First-principles data

Calculations on the ligand transfer F* + Zn(CH3)2 → CH3* + ZnF(CH3), which hands CH3 to a top Hf atom (originally bonded to 5 F and 3 O) on fluorinated (-111) surface of monoclinic HfO<sub>2</sub> with 18.3 F atoms per nm² (1.31 nm² cell) with r2SCAN+rVV10 (remark: not checked against measurements; the starting site has a lower form; the surface is metastable, as it has a lower form) yield an energy of the deepest well located, relative to the separated reactants of -0.80 eV and a reaction energy from the most strongly bound state found to the separated products of 2.03 eV. Calculations on dissociation of adsorbed Si<sub>2</sub>H<sub>6</sub> into 2 adsorbed SiH<sub>3</sub> on Mo(321) at a Si precoverage of 5.4 nm⁻² (1.11 nm² cell) with rev-vdW-DF2 (remark: this method missed its lab check on clean surfaces' barriers; an adsorbate has partly split; it may split as it lands; the barrier may be far too high, as the top wasn't joined to the reactant; no saddle, as the path falls straight to the products; further bonds break past the saddle) yield a forward barrier on the proposed reaction coordinate, measured from the adsorbed reactant of 0.87 eV. Calculations on an ordered monolayer of the phosphonic acid C8H19O3P (R-PO(OH)2 → RPO3H* + ½ H2, R = octyl) on bare θ-TaN(0001), ending in Ta (3.36 molecules per nm², 1 per cell) with rev-vdW-DF2 (remark: this kind of calculation missed its lab check; a packing that reacted further is lower, so the layer may not last) yield a coating thickness t (highest atom of the surface before coating to highest atom of the monolayer, H ignored) of 9.4 Å. Calculations on a W atom (in F5W; bonded to 5 F, and to O of the surface) of the adsorbed product of the step O-H* + WF6 → O-WF5* + HF on Ge(100)-2×1 surface saturated with H–Ge–Ge–OH dimers, all oriented the same way within a row (coverage 0.78 per nm²) with HSE06 ΔSCF on r2SCAN+rVV10 geometries (remark: its lab check passed, but had no case like this; its calibration, in a metal, may not carry over; the product may have lower forms; less sure, as electrons probably drifted into a level that the hole pulls down; functionals disagree widely; less sure for a transition metal in a compound) yield a W 4f7/2 core-level binding energy (CLBE, from the surface's pre-adsorption vacuum level, aligned to one measured peak) of 41.27 eV. With r2SCAN, we obtain for a nickel dopant on an aluminum site (Ni<sub>Al</sub>) in rhombohedral lanthanum aluminate (net spin 0 μB at charge +1 and 1 μB at charge 0) (remark: such barriers missed their lab check, and real ones can be far lower) a Marcus barrier for conduction-band electron capture by the +1 charge state of 1.38 eV, a classical barrier for hole capture at charge state 0 (configuration-coordinate diagram) of 0.01 eV and a hole capture barrier from Marcus theory (initial charge state 0) of 0.00 eV. Calculations on the reaction Ti(N(CH3)2)4* → Ti(N(CH3)2)3* + N(CH3)2* on Si-terminated C54-TiSi2(111) precovered with 13.2 H per nm² (1.82 nm² cell) with harmonic transition-state theory on RPBE//rev-vdW-DF2 (remark: the surface itself rearranges; the layer rearranges into a lower form than its reference; the layer has a lower arrangement that the search missed; counts from the reactant's rearranged layer; the top may be too high, as its layer is in a higher form than the reactant's; the search may have missed a lower arrangement of the layer; may include a further rebuilding of the surface; may be too fast, as any rise to the separated fragments isn't counted; the reactant is unbound in this method, so this means little) yield a log₁₀ of the forward rate constant k<sub>f</sub> (s⁻¹) at 200 °C of -16.2, a log₁₀ of the forward rate constant k<sub>f</sub> (s⁻¹) at 300 °C of -11.6 and a log₁₀ of the forward rate constant k<sub>f</sub> (s⁻¹) at 400 °C of -8.4. Calculations on a boron dopant on a silicon site adjacent to a fluorine dopant on an oxygen site (B<sub>Si</sub>–F<sub>O</sub>) in HfSiO<sub>4</sub> (hafnium silicate) in I4<sub>1</sub>/amd (in its lowest form at each charge) with r2SCAN (remark: the pair may not be bound; not checked against measurements) yield a trace of the relaxation volume tensor for q = -2, E<sub>F</sub> at the VBM of 0.7 Å^3, a ΔV<sub>rel</sub> (q = -2, E<sub>F</sub> = E<sub>C</sub>) of -7.3 Å^3, a biaxial strain coefficient of the formation energy ((001) plane, tensile strain positive) in charge state -2, Fermi energy at the valence-band maximum of 57 meV/%, a strain derivative of the defect formation energy for uniaxial stress along [100] (tensile strain positive), charge state -2, E<sub>F</sub> at the VBM, minimum over defect orientations of 8 meV/% and a maximum strain derivative of the defect formation energy over orientations, uniaxial tension along [100], charge state -2, Fermi level at the VBM of 46 meV/%. With HISS, we obtain for near-interfacial O_i defect in an a-SiO<sub>2</sub>/a-InGaZnO<sub>4</sub> stack (1.8 Å into the amorphous SiO2 from interface 1, bonded to 2 Si at charge +2, bonded to 2 Si at charge -2) (remark: one site in one model; a metastable level in HSE06; includes a wider rearrangement of the stack; the defect moves or rebonds away from this site; not converged with the cell's size; an unsure charge correction; its depth differs with its charge; the same calculation in HSE06 missed its lab check) a (+2/+1) charge transition level above the VBM of amorphous InGaZnO<sub>4</sub> of 1.74 eV. With LAK on r2SCAN geometries, we obtain for an O atom (bonded to 3 In at 2.07 to 2.11 Å) in amorphous oxide with a metal composition of In:Ga:Zn = 4:1:1 (defect-free, quenched sample 7) (remark: such values missed their lab check; a learned potential made the glass) a C_Q(¹⁷O) of 3.23 MHz. With r2SCAN, we obtain for a gadolinium dopant on an indium site (Gd<sub>In</sub>) in ZnInGaO<sub>4</sub> (indium gallium zinc oxide) in R3m (ordered model, neutral) a d(Gd–O) for the 3 closest O atoms of 2.28 Å, a radial force constant k<sub>r</sub> between Gd and each of its 3 nearest O neighbours of 4.8 eV/Å², a d(Gd–O) for the 4th–6th nearest O atoms of 2.32 Å and a k<sub>stretch</sub>(Gd–O) for the 4th–6th nearest O of 3.2 eV/Å². With r2SCAN+rVV10, we obtain for a gain peak (mostly the O-H stretch of hydrogen-bonded OH bonded to Si; the lower in wavenumber of 2 such) in the infrared difference spectrum (after less before, reacting groups only, field normal to the surface, 20 cm-1 line width) of the step O-H* + RuCpEt(CO)2 → O-Ru(C5H5)(CO)2* + C2H6 on α-cristobalite SiO<sub>2</sub>(101) slab bearing 4.9 single silanols (≡Si-OH) per square nanometer of surface (1.6 nm² cell) (remark: not checked against measurements; the product may have lower forms) an integrated absorption intensity A gained per cell, as for one IR line of equal height of 23 km/mol. With r2SCAN+rVV10 with HSE06 band edges, we obtain for interstitial tantalum (Ta<sub>i</sub>) in Al<sub>4</sub>Sb<sub>3</sub>As in P-43m (an ordered alloy, in the growth that favours it most, with chemical potentials relative to the elements of -0.44 eV for Ta) (remark: a lower state may be missing; the defect may not keep this charge in a larger cell; not checked against measurements) an E<sub>f</sub>(q = -2, E<sub>F</sub> = E<sub>VBM</sub>) of 7.52 eV. Calculations on the reaction Te (adatom) + P (top layer) → Te (top layer) + P (adatom) (an adatom's exchange into the top layer) on clean (110) surface of InP (1.47 nm² cell) with rev-vdW-DF2//r2SCAN+rVV10 (remark: not checked against measurements) yield a reaction energy (ΔE<sub>rxn</sub>) of 0.21 eV. With r2SCAN, we obtain for interstitial oxygen (O<sub>i</sub>) in Re (rhenium) in P6<sub>3</sub>/mmc (most stable site, O next to 4 Re) (remark: rough, from a coarse k-mesh) a trace of the relaxation volume tensor of 10.0 Å^3. Calculations on silicon diffusion by exchange with a vacancy in MoP (molybdenum phosphide) in P-6m2 (on P's site, paired with a vacancy of P) with PBEsol on r2SCAN geometries (remark: not checked against measurements; activation energies built on it missed their lab check) yield a migration barrier within the (001) plane of 1.92 eV, an upper limit on the migration energy for diffusion in all three dimensions of 4.54 eV and a highest saddle-point energy for solute jumps, relative to the most stable solute–vacancy pair of 1.57 eV. With r2SCAN+rVV10 on rescaled PBEsol geometries, we obtain for aluminum as a solute on the (111) face of Rh (rhodium) in Fm-3m (unreconstructed, with the B step (close-packed, with a triangular microfacet), on the vicinal (332) surface with terraces 12.3 Å wide, one Al per 8.0 Å of step) (remark: this method missed its lab check; run without spin, though the metal is nearly magnetic) an E<sub>terrace</sub> − E<sub>step</sub> (total energies at the most stable site of each kind, positive if the step is preferred) of 0.19 eV, a change in step line energy upon Al segregation from the terrace to the step edge of -24 meV/Å, a base-10 logarithm of the occupation of the most favourable step site relative to the most favourable terrace site (dilute Boltzmann approximation, 25 °C) of 3.3, a base-10 logarithm of the occupation of the most favourable step site relative to the most favourable terrace site (dilute Boltzmann approximation, 200 °C) of 2.1 and a base-10 logarithm of the occupation of the most favourable step site relative to the most favourable terrace site (dilute Boltzmann approximation, 400 °C) of 1.4. With PBEsol + Landauer transport, we obtain for the L10 TiAl(101) / 7 atomic planes of N-terminated rock-salt TiN(111) / L10 TiAl(101) junction (listed from the bottom up, matched at 2:4:2 surface cells, strained by up to 4%, close-packed rows parallel, the two leads aligned) (remark: the same calculation in r2SCAN missed its lab check on sharp joins of pure metals; an idealized interface; its magnetic state is unsure) a spin-up RA product of 4.12 fΩ m² and a spin-down resistance-area product of 4.11 fΩ m². With RPBE on rescaled r2SCAN geometries, we obtain for one bromine atom captured by a single vacancy in Cu (copper) in Fm-3m (Br next to 12 Cu) (remark: not checked against measurements; the small cell strains the interstitial, raising its energy) a binding energy E<sub>b</sub> between the vacancy and the Br interstitial (zero-point vibrations omitted, positive if binding is favourable) of 3.82 eV and a Br–vacancy binding energy (relative to interstitial Br, positive for attraction, with r2SCAN ZPE correction) of 3.83 eV. With r2SCAN with semicore states, we obtain for an O atom (bonded to 1 Ga and 2 Zn at 1.81 to 1.91 Å) in Ga-Zn-O in the amorphous phase (Ga:Zn at. ratio 1:1) (defect-free, quenched sample 6) (remark: such values missed their lab check; a learned potential made the glass; the sign means little, as η is near 1) a C_Q(¹⁷O) of 4.70 MHz. With r2SCAN ΔSCF on HSE06 geometries, we obtain for an N atom (bonded to 1 Si at 1.89 Å and 3 Ga at 1.95 to 1.98 Å; bonded to the added Si; 1.6 Å into the GaN from the interface at the Ga face (0001) of GaN) at a Ga dangling bond (backed by three N) with Si in place of the Ga (charge 0; 0.7 Å into the GaN from the interface at the Ga face (0001) of GaN) in a stack of Al2SiO5 on GaN(0001) (remark: atoms' shifts narrowly missed their lab check; one small model of the interface) an E<sub>B</sub>(N 1s, with defect) − E<sub>B</sub>(N 1s, same atom without defect) of 0.22 eV. With B3LYP-D4/C-PCM, we obtain for the intermediate in the aqueous cleavage of the Si-Si bond of SiF3-Si(SiH3)(GeH3)2 (a cluster model of SiGe) by water (3 further explicit waters, in pure water, associative path; at this point: adduct) a Si–Si_LG distance (LG: leaving group) of 2.346 Å, a Si-O bond length (entering group) of 1.695 Å and a new bond–leaving group bond angle of 124 °. With optB88-vdW on rev-vdW-DF2 geometries, we obtain for an ordered monolayer of the amine C18H39N (R-NH2 → RNH2*, R = octadecyl) on pristine GaN(10-10) (3.04 molecules per nm², 1 per cell) (remark: not checked against measurements; protons moved, so the layer isn't quite the equation's product) an energy change per molecule on reaction of the gas with the uncoated surface (negative if energy is released) of -4.12 eV. With RPBE on rescaled r2SCAN geometries, we obtain for one bromine atom captured by a single vacancy in Ta (tantalum) in Im-3m (Br next to 11 Ta, including the vacancy's formation, Br taken from Br2 gas) (remark: not checked against measurements) an E<sub>sol</sub> (no ZPE) of 2.39 eV and an energy of solution corrected for zero-point vibrations using r2SCAN frequencies of 2.39 eV. With HSE06, we obtain for a Ga dangling bond (backed by three N) after O addition, near the interface of Si<sub>3</sub>N<sub>4</sub> on the polar faces of GaN (0.6 Å into the GaN from interface 1, the Ga face, (0001), of GaN against Si3N4) (remark: one site in one model; the passivant also bonds to other atoms; the defect moves or rebonds away from this site) a total spin magnetic moment (q = +1) of 0.00 μB, a nearest-neighbor distance of the O atom, to Si, charge state +1 of 1.613 Å and a q<sub>IAO</sub>(O), charge state +1 of -0.88 e.